Computed values

formula  symmetry  case  functional  remark  density of states N(E) averaged over approximately EF ± 0.2 eV [states/eV per atom]
PtFeB2  #26  cell parameters taken from FeNiB2  TPSS  doubtful: the average over energy may be far from the value at the Fermi level itself, and can even change the other way  0.237